Computed values

Formula	Symmetry	Method	Calculated largest gap near EF [eV]	Calculated gap between the highest occupied and lowest unoccupied levels [eV]
ordered Ge0.5Si2.5N4	No. 6	HSE06@PBE	5.614	5.614